{"compound": "ordered CdS0.5Se0.5", "space_group": "Cccm", "method": "MS0", "remark": "doubtful: it includes the strain energy of another functional's geometry", "energy of formation [eV/atom]": -0.48}
{"compound": "CH3N3O2S", "space_group": "P-1", "system": "uniaxially strained by +2% along [001]", "method": "DFT (LDA)", "mean electron mass [m_e]": 6.55}
{"compound": "TiSiO4", "space_group": "I41/a", "system": "uniaxially strained by +1.5% along [110]", "method": "DFT-r2SCAN", "remark": "doubtful", "hole mass (harmonic mean over directions) [m_e]": 1.505}
{"compound": "Ca2ZrSnO6", "space_group": "Pmm2", "method": "HISS", "calculated smallest direct gap [eV]": 5.848}
{"compound": "Sn3CGe2", "space_group": "P-4m2", "system": "uniaxially strained by +1.5% along [001]", "method": "DFT-r2SCAN", "lattice constant a [Å]": 4.050, "lattice constant c [Å]": 17.71, "density [g/cm³]": 5.870, "mean distance to the nearest neighbour [Å]": 2.465, "shortest distance from Sn to its first shell of neighbours [Å]": 2.333, "longest distance from Sn to its first shell of neighbours [Å]": 2.609}
{"compound": "Mo3Co2NiSi3", "space_group": "P3m1", "method": "HISS", "calculated band gap [eV]": 0.00}
{"compound": "CaAuLi3", "space_group": "I4mm", "method": "DFT-PBEsol", "calculated band gap [eV]": 0.00}
{"compound": "HgZnSeTe", "space_group": "C2", "system": "ordering with P1 symmetry, 67% of pairs unlike", "method": "DFT-r2SCAN", "energy relative to the Cc order [meV/atom]": 8.529}
{"compound": "InAl2C", "space_group": "P63/mmc", "method": "DFT-PBEsol", "remark": "without LO-TO splitting", "top optical phonon [cm-1]": 572}
{"compound": "ZrPtGe2", "space_group": "P4/nmm", "system": "at 8 GPa", "method": "DFT-PBEsol", "volume [Å³/atom]": 16.1}
{"compound": "Bi2FeScO6", "space_group": "P4/mmm", "method": "DFT-PBEsol", "energy of formation [eV/atom]": -1.63}
{"compound": "AlTi4W5", "space_group": "P4/mmm", "method": "DFT-HSE06", "remark": "doubtful", "longitudinal speed of sound in a polycrystal [km/s]": 4.710, "transverse speed of sound in a polycrystal [km/s]": 2.137, "elastic Debye temperature [K]": 286.3}
{"compound": "CoNiAl2", "space_group": "Amm2", "method": "PET-OMat-S (machine-learned potential)", "volume [Å³/atom]": 12.4}
{"compound": "C15 HfNi2", "method": "DFT-r2SCAN", "density of states within about 0.2 eV of the Fermi level [states/eV per atom]": 0.559}
{"compound": "SrPdCl6", "space_group": "R-3", "method": "DFT-r2SCAN", "remark": "doubtful: two programs disagree under PBEsol", "Poisson's ratio (Hill average)": 0.330, "longitudinal speed of sound in a polycrystal [km/s]": 3.486}
{"compound": "Ca2RuZnO6", "space_group": "I4/m", "method": "DFT-PBEsol", "density of states within about 0.2 eV of the Fermi level [states/eV per atom]": 0.380, "spin polarisation near the Fermi level [%]": 93.99, "largest spin moment on one atom [μB]": 1.079}